| compound | symmetry | case | theory | result |
|---|---|---|---|---|
| Al₄P₃As | No. 115 | - | HSE | calculated minimum vertical band gap 2.200 eV; harmonic mean of the directional hole effective masses 0.322 m_0; GH 49.72 GPa; Young's modulus (Voigt–Reuss–Hill average) 125.4 GPa; single-crystal elastic constant C11 162.9 GPa; single-crystal elastic constant C12 34.58 GPa |
| Li₂Ta₂SeS₃ | No. 156 | uniaxial strain ∥ [11̄00]: +1.5% | HISS | calculated minimum vertical band gap 1.696 eV |